Computed values

RPBE on r²SCAN+rVV10 geometries gives ferroelectric orthorhombic (Pca2_1) Hf0.5Zr0.5O2(001) sandwiched between short-circuited Si-terminated CoSi2(001) electrodes (8 cation planes thick, ordered alloy, fluorite-type CoSi2 strained to fit the film, abrupt single-domain model, polarization counted from cubic fluorite, with 1/2 O added and 1/2 H added for each outermost cation at its top interface, polarized toward the top interface) (remark: not checked against measurements; the electrode is strained by up to 5.1%; an electrode reconstructed; includes any change in the interface's reconstruction) an interfacial OH formation energy relative to the stoichiometric interface, with O2 and H2 at 0 K and no corrections of -3.15 eV per OH added.
PBEsol with a finer k-mesh on r²SCAN+rVV10 geometries predicts that a shorted capacitor of polar (Pca21) Hf0.5Zr0.5O2 (001) between O-ended RuO2(100) electrodes (8 cation planes thick, ordered alloy, rutile RuO2 strained to fit the film, abrupt single-domain model, polarization counted from cubic fluorite, with 1/2 O added and 1/2 H added for each outermost cation at its top interface, polarized toward the top interface) (remark: not checked against measurements; an energy is sensitive to spin; the reference film became distorted at an interface; includes any change in the interface's reconstruction) has an interfacial OH formation energy relative to the stoichiometric interface, with O2 and H2 at 0 K and no corrections of -2.19 eV per OH added.
r²SCAN+rVV10 gives a polar Pca2_1 ZrO2(001) slab between the Ti faces of two TiN(111) electrodes shorted together (8 cation planes thick, rock-salt TiN strained to fit the film, abrupt single-domain model, polarization counted from cubic fluorite, with 1/2 O added and 1/2 H added for each outermost cation at its top interface, polarized toward the top interface) (remark: not checked against measurements; includes any change in the interface's reconstruction) an interfacial OH formation energy relative to the stoichiometric interface, with O2 and H2 at 0 K and no corrections of -6.42 eV per OH added.